When a sheet of Zr2S3Se is calculated with r²SCAN, the electron affinity is 5.25 eV.

We ran MS-B86bl on AgK$_{2}$Rb$_{3}$Sb$_{2}$ in R-3m (remark: doubtful: it includes the strain energy of another functional's geometry) and found that its formation energy is -0.38 eV per atom.

When a thin (001)-oriented layer of Al$_{2}$Ni$_{2}$Co (thickness: approx. 7 Å, indexing: ordered cell, substitution: Pt for outermost Ni) is calculated with HSE06, the calculated band gap is 0.00 eV.

When TaS$_{2}$H in R3m is calculated with rev-vdW-DF2 (remark: without LO-TO splitting), the highest zone-center phonon frequency is 1474 cm⁻¹.